DFT results

Within DFT (PBEsol), Ni3Ag2PtCu9 [Cm] is found to have a mean distance from the Pt site to its 12 nearest neighbours of 2.634 Å.
Within DFT (PBEsol), MnFeCo₂Pt₆ [P2₁/m] (remark: not the ground state) is found to have a mean distance from the Pt site to its 12 nearest neighbours of 2.695 Å.
Pt3Cu7 [Cm] was studied in DFT (PBEsol), where its mean distance from the Pt site to its 12 nearest neighbours equals 2.666 Å.
Within DFT (r2SCAN), FeCoPt4 [P21/m] is found to have a mean distance from the Pt site to its 12 nearest neighbours of 2.730 Å.
PdPt2 [C2/m] was studied in DFT (r2SCAN), where its mean distance from the Pt site to its 12 nearest neighbours equals 2.779 Å.
FePt4Ni2Pd [Pm] was studied in DFT (r2SCAN), where its mean distance from the Pt site to its 12 nearest neighbours equals 2.714 Å.
Within DFT (PBEsol), Co₃Pt₈ [C2/m] is found to have a mean distance from the Pt site to its 12 nearest neighbours of 2.714 Å.
Mn₂Fe₅Pt₃ [P2/m] was studied in DFT (PBEsol) (remark: doubtful), where its mean distance from the Pt site to its 12 nearest neighbours equals 2.627 Å.
Within DFT (PBEsol), FeCo₃Pt₃ [Cm] is found to have a mean distance from the Pt site to its 12 nearest neighbours of 2.656 Å.